Ni4AgCuSn2 in #166, +1.6% biaxial strain in the (0001) plane, other dimensions held by DFT (PBE) => density of states N(E) averaged over approximately EF ± 0.2 eV 0.586 states/eV per atom, E_strained − E_unstrained 7.114 meV/atom, mean in-plane stress σ∥ (positive = tensile) 4.859 GPa